Computed values

When a neutral Ti monovacancy (next to 8 Ti) in Ti₄Rh₃ [R3̄] (28 atoms per supercell) is calculated with PBEsol, the density of states N(E) averaged over approximately EF ± 0.4 eV is 1.162 states/eV per atom.
When CsKAu₂ [P4/mmm] is calculated with r2SCAN, the calculated electronic band gap is 0.26 eV.
We ran WC on Sc incorporated on the Ca sublattice in CaCuF₅ [C2/c] (site fraction 1/4) (remark: not the ground state; doubtful: it includes the strain energy of another functional's geometry) and found that its substitution energy E_sub is -3.48 eV.
We ran TM on a neutral Se-on-Te antisite defect in a sheet of In₂SSeTe (35 atoms per supercell) and found that its calculated occupied-unoccupied gap is 0.000 eV.
We ran PET-MAD-S 1.6 (machine-learned potential) on Ra₂Na₃AgSi₂S₈ [P2] (remark: doubtful) and found that its ΔE_mix vs. I222 RaAg₂SiS₄ and I222 RaNa₂SiS₄ is -1.325 meV per atom.
When Se incorporated on the F sublattice (site 3 of 3) in K₃Ni₂F₇ [I4/mmm] (site fraction 1/14) is calculated with r2SCAN (remark: not the ground state), the substitution energy E_sub is 6.18 eV.
When Nb₆CuAs₂ [P6̄2m] is calculated with PBEsol, the ΔEf is -0.30 eV per atom.
We ran LDA on Cd incorporated on the In sublattice in InSn [P6̄m2] (site fraction 1/18) (remark: doubtful: it includes the strain energy of another functional's geometry) and found that its substitution energy E_sub is 0.18 eV.